DFT results

When Sr₂Sb₂O₇ weberite(001) surface is calculated with r2SCAN+rVV10, the surface energy γ is 1.77 J m⁻².
We ran B3LYP on La₇Ag₈GaO₁₆ (Cm, No. 8) and found that its computed bandgap energy is 3.72 eV.
We ran DFT (r2SCAN) on ThN (P4/nmm, No. 129) and found that its mass per unit volume is 8.07 g/cm^3, its formation energy with respect to competing phases is 156 meV per atom, its E_coh is 6.94 eV atom⁻¹ and its DOS at EF is 0.46 per eV per atom. As measured, ThN (Fm-3m) has a density of 11.9 g/cm³ and a cohesive energy of 1426 kJ/mol (heats of formation).
When Zr₂Ir₆B(311) surface (Fm3̄m, No. 225) is calculated with DFT (r2SCAN), the surface energy γ is 2.97 J m⁻².